{"formula": "the Si-terminated fluorite CoSi2(111) / about 10 Å of melt-quenched TaN / Si-terminated fluorite CoSi2(111) junction", "case": "the lowest in energy of 3 small samples, listed from the bottom up, close-packed rows parallel, the two leads aligned", "xc": "r2SCAN", "remark": "a learned potential made the glass", "net Bader charge per area of the lower CoSi2 [e/nm²]": 1.6, "net Bader charge per area of the TaN [e/nm²]": 1.7, "net Bader charge per area of the upper CoSi2 [e/nm²]": -3.3}